Computed values

Hf3Zr3PtSb2 (space group P-62m, No. 189), (0001)-plane biaxial strain: +2% by r2SCAN => lattice strain perpendicular to the (0001) planes -1.732 %
Ge3S4Te2 (space group P3m1, No. 156), (0001)-plane biaxial strain: -0.5% by r²SCAN+D3(BJ) => lattice strain perpendicular to the (0001) planes 0.273 %
AgNiS2 (space group P6_3/mmc, No. 194), (0001)-plane biaxial strain: +0.75% by r2SCAN => lattice strain perpendicular to the (0001) planes -0.320 %
Ba3SrTa2O9 (space group P63/m), +2.4% biaxial strain in the (0001) plane by HSE06 => lattice strain perpendicular to the (0001) planes -2.793 %